Calculated properties

With DFT-r2SCAN, we obtain for CuK₄Np₃O₁₂ (No. 139) a nearest neighbours (Np–O) of 1.88 Å, a nearest neighbours (Cu–O) of 2.14 Å and a nearest neighbours (K–O) of 2.94 Å.

With DFT-r2SCAN, we obtain for LuNbO₆Ra₂ (No. 225) a formation energy of -3.3 eV/atom.

Calculations on C9H5N3S (P-1) with r2SCAN+rVV10 yield a field gradient Vzz (S) of 16.3 ×10²¹ V/m², a field gradient's asymmetry (S) of 0.61, a quadrupole coupling size (S) of 27.3 MHz and a highest NQR line (S) of 14.5 MHz.

Calculations on BiIn₂La₈ (No. 12) with DFT-r2SCAN yield an interband ε2 (3 eV) of 10 and an interband ε2 (5 eV) of 5.2.